Simulation summary

We ran LAK on Cd₄Se₃Te (Cm) and found that its hole conductivity effective mass (directional harmonic mean) is 0.316 m_e.

When Hf substituting for vanadium in InMg₂O₆V (R3) (1-in-4 replacement) is calculated with HSE06, the computed maximum gap around the Fermi energy is 3.333 eV and the computed HOMO-LUMO gap is 0.000 eV.

When C₃NbSe₆Ta₅ (Cm) is calculated with r2SCAN+D3(BJ)-ATM, the density of states within about 0.4 eV of the Fermi energy is 0.220 states/eV per atom and the Nb₂CSe₂–Ta₂CSe₂ mixing energy (R3̄m endmembers as reference) is -1.862 meV atom⁻¹.

We ran MACE-MPA-0 (machine-learned potential) on LaPdSi (P213) and found that its bulk elastic modulus is 90 GPa.

When Ge₂Ti (Pnma) is calculated with BEEF-vdW, the density of states within about 0.4 eV of the Fermi energy is 0.372 states/eV per atom.

When a (112̄0)-oriented surface of Cl₆GeRbSc (P312) (t_film = 13.3 Å) is calculated with r2SCAN, the E_vac − E_CBM is 3.21 eV.

When a (001) surface slab of La₃P₂Pt₃ (~8 Å thick, indexed on the ordered crystal's axes, outermost Pt replaced by Au) is calculated with rMS-RPBEl, the density of states within about 0.2 eV of the Fermi energy is 0.538 states/eV per atom.

We ran AM05 on P substituting for O (site 2 of 2) in β-BeH₂O₂ (1-in-16 replacement) (remark: doubtful: the result may have an error that comes from the set-up or the analysis) and found that its maximum local spin moment is 0.353 μB.